First-principles data

tetragonal (P42/nmc) Hf0.5Zr0.5O2 with Gd on 6.25% of the cation sites and compensating vacancies on 1.56% of the O sites (clamped to the polar phase's (111) plane at +3% biaxial strain, in its own lowest orientation, one quasi-random Hf15Zr15Gd2O63 cell) was studied in r²SCAN+rVV10 (remark: the tetragonal cell is distorted, and is tetragonal only on average), where its mass per unit volume equals 8.051 g/cm^3 and its effective IR-active phonon frequency equals 246 cm-1.
tetragonal (P42/nmc) Hf0.5Zr0.5O2 with Be on 6.25% of the cation sites and compensating vacancies on 3.12% of the O sites (stress-free, one quasi-random Hf15Zr15Be2O62 cell) was studied in r²SCAN+rVV10, where its mass per unit volume equals 7.964 g/cm^3 and its effective IR-active phonon frequency equals 228 cm-1.
NbN (amorphous) (without spin) was studied in PBEsol on rescaled r²SCAN cells (remark: not checked against measurements; a learned potential made the glass), where its specific mass equals 7.61 g/cm^3.
Within r²SCAN+rVV10, wurtzite AlN with Zn on 16.7% of the cation sites and Si on 16.7% of the cation sites ((0001) film at 0% biaxial strain, one quasi-random Al32Zn8Si8N48 cell) is found to have a mass per unit volume of 3.803 g/cm^3, an ω_eff,⊥ of the polar phonons (⊥ c) of 639 cm-1 and an effective frequency of polar phonons polarized along c of 603 cm-1.
solid Al2(C3H7S)6 (C3H7S has SMILES CC(C)[S-]) (molecular crystal, space group P-1, 1 formula unit per primitive cell, an ordered model of a disordered crystal) was studied in rev-vdW-DF2, where its volumetric mass density equals 1.207 g/cm^3.
amorphous Pd78Cu6Si16 (without spin) was studied in DFT-r2SCAN (remark: not checked against measurements; a learned potential made the glass), where its specific mass equals 10.33 g/cm^3 and its density of states at the Fermi level equals 0.42 states/(eV atom).
Ti-doped monoclinic ZrO2 (P21/c) with 6.25% of cation sites substituted (clamped to the polar phase's (111) plane at 0% biaxial strain, in its own lowest orientation, one quasi-random Zr30Ti2O64 cell) was studied in r²SCAN+rVV10 (remark: the monoclinic phase is strongly distorted), where its mass per unit volume equals 5.672 g/cm^3 and its effective IR-active phonon frequency equals 290 cm-1.
Within r²SCAN+rVV10, wurtzite-type AlN doped with silicon on 2.08% of the cation sites and carbon on 2.08% of the anion sites (stress-free, one quasi-random Al47SiCN47 cell) is found to have a mass per unit volume of 3.279 g/cm^3, an ω_eff,⊥ of the polar phonons (⊥ c) of 681 cm-1 and an effective frequency of polar phonons polarized along c of 623 cm-1.
Within r²SCAN+rVV10, polar orthorhombic (space group No. 29, Pca2_1) HfO2 containing W on 12.5% of cation sites and compensating cation-site vacancies on 6.25% of cation sites (stress-free, one quasi-random Hf26W4O64 cell) is found to have a mass per unit volume of 10.013 g/cm^3 and an effective IR-active phonon frequency of 287 cm-1.
monoclinic P21/c ZrO2 co-doped with Y (9.38%) and V (9.38%) on the cation sublattice (stress-free, one quasi-random Zr26Y3V3O64 cell) was studied in r²SCAN+rVV10, where its mass per unit volume equals 5.606 g/cm^3 and its effective IR-active phonon frequency equals 324 cm-1.
Within r²SCAN+rVV10, polar orthorhombic (Pca21) HfO2 with Gd on 6.25% of the cation sites and compensating vacancies on 1.56% of the O sites ((001) film at +2% biaxial strain, one quasi-random Hf30Gd2O63 cell) is found to have a mass per unit volume of 10.038 g/cm^3 and an effective IR-active phonon frequency of 280 cm-1.
Er-substituted wurtzite AlN (50% cation-site substitution) (stress-free, one quasi-random Al24Er24N48 cell) was studied in r²SCAN+rVV10, where its mass per unit volume equals 6.841 g/cm^3, its ω_eff,⊥ of the polar phonons (⊥ c) equals 507 cm-1 and its effective frequency of polar phonons polarized along c equals 406 cm-1.
tetragonal (P42/nmc) Hf0.5Zr0.5O2 with uncompensated O vacancies on 4.69% of the O sites (stress-free, one quasi-random Hf16Zr16O61 cell) was studied in r²SCAN+rVV10, where its mass per unit volume equals 8.308 g/cm^3 and its effective IR-active phonon frequency equals 184 cm-1.
polar orthorhombic (Pca21) HfO2 with Al on 6.25% of the cation sites and compensating vacancies on 1.56% of the O sites, with the dopants filling adjacent cation planes in turn, normal to the polar phase's c axis (stress-free, Hf30Al2O63 cell) was studied in r²SCAN+rVV10, where its mass per unit volume equals 10.126 g/cm^3 and its effective IR-active phonon frequency equals 305 cm-1.
Within r²SCAN+rVV10, t-HfO2 (P42/nmc) (stress-free) is found to have a mass per unit volume of 10.606 g/cm^3 and an effective IR-active phonon frequency of 146 cm-1.
Within r²SCAN+rVV10, In-substituted wurtzite AlN (16.7% cation-site substitution) ((0001) film at +2% biaxial strain, one quasi-random Al40In8N48 cell) is found to have a mass per unit volume of 4.044 g/cm^3, an ω_eff,⊥ of the polar phonons (⊥ c) of 599 cm-1 and an effective frequency of polar phonons polarized along c of 558 cm-1.
Within r²SCAN+rVV10, vacancy-compensated Sc-doped Pca2₁ HfO2, Sc on 6.25% of cation sites and vacancies on 1.56% of O sites ((001) film at -3% biaxial strain, one quasi-random Hf30Sc2O63 cell) is found to have a mass per unit volume of 10.524 g/cm^3 and an effective IR-active phonon frequency of 336 cm-1.
titanium-doped ZrO2 in the polar Pca2_1 phase, Ti on 12.5% of cation sites (stress-free, one quasi-random Zr28Ti4O64 cell) was studied in r²SCAN+rVV10, where its mass per unit volume equals 5.865 g/cm^3 and its effective IR-active phonon frequency equals 279 cm-1.
Ga-substituted m-phase Hf0.5Zr0.5O2 (P21/c) with a Ga cation fraction of 12.5% and a compensating O-vacancy fraction of 3.12% (clamped to the polar phase's (111) plane at 0% biaxial strain, in its own lowest orientation, one quasi-random Hf14Zr14Ga4O62 cell) was studied in r²SCAN+rVV10 (remark: the monoclinic phase is strongly distorted), where its mass per unit volume equals 7.519 g/cm^3 and its effective IR-active phonon frequency equals 285 cm-1.
tetragonal (P42/nmc) ZrO2 with Y on 6.25% of the cation sites and Nb on 6.25% of the cation sites (clamped to the polar phase's (001) plane at 0% biaxial strain, in its own lowest orientation, one quasi-random Zr28Y2Nb2O64 cell) was studied in r²SCAN+rVV10, where its mass per unit volume equals 6.013 g/cm^3 and its effective IR-active phonon frequency equals 208 cm-1.
Within DFT-PBEsol, randomly placed Al atoms on Cu sites in CuAl2 (I4/mcm) (2.9 per 100 lattice sites, or 9% of the Cu sites) is found to have a mass per unit volume of 4.31 g/cm^3 and a volume change relative to the perfect crystal with the same number of lattice sites (uncertainty at least 0.5 percentage points) of 1.3 %.
Within r²SCAN+rVV10, Ge-doped monoclinic ZrO2 (P21/c) with 6.25% of cation sites substituted (clamped to the polar phase's (001) plane at 0% biaxial strain, in its own lowest orientation, one quasi-random Zr30Ge2O64 cell) is found to have a mass per unit volume of 5.822 g/cm^3 and an effective IR-active phonon frequency of 340 cm-1.
tetragonal (P42/nmc) ZrO2 with Y on 12.5% of the cation sites and compensating vacancies on 3.12% of the O sites, with the dopants filling adjacent cation planes in turn, normal to the polar phase's b axis (stress-free, Zr28Y4O62 cell) was studied in r²SCAN+rVV10 (remark: the tetragonal cell is distorted, and is tetragonal only on average), where its mass per unit volume equals 5.959 g/cm^3 and its effective IR-active phonon frequency equals 250 cm-1.
Within DFT-PBEsol, randomly distributed Al vacancies in CuAl (C2/m, #12) (3.0 per 100 lattice sites, or 6% of the Al sites) is found to have a mass per unit volume of 5.50 g/cm^3 and a volume change relative to the perfect crystal with the same number of lattice sites (uncertainty at least 0.5 percentage points) of -1.4 %.
wurtzite ZnO with Be on 50% of the cation sites (stress-free, one quasi-random Zn24Be24O48 cell) was studied in r²SCAN+rVV10, where its mass per unit volume equals 4.874 g/cm^3, its ω_eff,⊥ of the polar phonons (⊥ c) equals 489 cm-1 and its effective frequency of polar phonons polarized along c equals 485 cm-1.
Randomly located hydrogen interstitial defects (H_i) in Rh (rhodium) (Fm-3m, #225) (5.8 per 100 lattice sites) was studied in DFT-PBEsol, where its mass per unit volume equals 12.6 g/cm^3 and its volume change relative to the perfect crystal with the same number of lattice sites (uncertainty at least 0.5 percentage points) equals 1.1 %.
La,Si-codoped m-Hf0.5Zr0.5O2 (P21/c), 6.25% La and 3.12% Si per cation site, compensating V_O on 1.56% of O sites (stress-free, one quasi-random Zr15Hf14La2SiO63 cell) was studied in r²SCAN+rVV10, where its mass per unit volume equals 7.579 g/cm^3 and its effective IR-active phonon frequency equals 320 cm-1.
Be-substituted wurtzite ZnO (41.7% cation-site substitution) (stress-free, one quasi-random Zn28Be20O48 cell) was studied in r²SCAN+rVV10, where its mass per unit volume equals 5.085 g/cm^3, its ω_eff,⊥ of the polar phonons (⊥ c) equals 473 cm-1 and its effective frequency of polar phonons polarized along c equals 471 cm-1.
C randomly substituted for N in TaN (tantalum nitride) (P-6m2, #187) (2.9 per 100 lattice sites, or 6% of the N sites) was studied in DFT-PBEsol, where its mass per unit volume equals 15.2 g/cm^3 and its volume change relative to the perfect crystal with the same number of lattice sites (uncertainty at least 0.5 percentage points) equals 0.3 %.
Ge randomly substituted for Si in TiSi2 (titanium disilicide) (Fddd, #70) (11.9 per 100 lattice sites, or 18% of the Si sites) was studied in DFT-PBEsol, where its mass per unit volume equals 4.70 g/cm^3 and its volume change relative to the perfect crystal with the same number of lattice sites (uncertainty at least 0.5 percentage points) equals 2.5 %.
(Al,Si):ZrO2, tetragonal P42/nmc, 6.25% Al plus 3.12% Si cation-site substitution with compensating vacancies on 1.56% of O sites (stress-free, one quasi-random Zr29Al2SiO63 cell) was studied in r²SCAN+rVV10 (remark: the tetragonal cell is distorted, and is tetragonal only on average), where its mass per unit volume equals 5.832 g/cm^3.
Within r²SCAN+rVV10, Cr-substituted m-phase ZrO2 (P21/c) with a Cr cation fraction of 6.25% and a compensating O-vacancy fraction of 1.56% (stress-free, one quasi-random Zr30Cr2O63 cell) is found to have a mass per unit volume of 5.721 g/cm^3 and an effective IR-active phonon frequency of 350 cm-1.